DFT results

tetragonal MgLaYAl intermetallic (P4/nmm) by hybrid DFT (HSE06) (remark: doubtful: it includes the strain energy of another functional's geometry) → energy relative to the F-43m order 22.21 meV/atom
tetragonal ZrRuFeSn intermetallic (P4_2/mmc) by BLYP (remark: doubtful: it includes the strain energy of another functional's geometry) → energy relative to the F-43m order 6.449 meV/atom
tetragonal TiCoNiAl intermetallic (P4_222) by hybrid DFT (HSE06) (remark: doubtful: it includes the strain energy of another functional's geometry) → energy relative to the F-43m order 353.3 meV/atom
tetragonal WMnFeGa intermetallic (P4_222) by DFT (LDA) (remark: doubtful: it includes the strain energy of another functional's geometry) → energy relative to the F-43m order 51.47 meV/atom
BaSrHgGe (P4/nmm) by AM05 (remark: doubtful: it includes the strain energy of another functional's geometry) → energy relative to the F-43m order 154.5 meV/atom
tetragonal RuFeCoGa intermetallic (P4_2/mmc) by HSE03 (remark: doubtful: it includes the strain energy of another functional's geometry) → energy relative to the F-43m order -38.22 meV/atom
rhombohedral ordered Sn0.5Si0.5O2 (R3m) by OFR2 (remark: doubtful: the cells may differ in a second way, such as a distortion that only some of them made, so their differences needn't come from the stated change) → energy relative to the F-43m order -35.27 meV/atom
tetragonal MnTaMoIr intermetallic (P4/nmm) by rVV10 → energy relative to the F-43m order 10.30 meV/atom